Computed values

crystal; symmetry; method; remark; maximum zone-center phonon frequency (no LO-TO splitting) [cm⁻¹]
tetragonal CuHf2Sb3; P-4m2; PET-OMAD-S (machine-learned potential); without LO-TO splitting; 168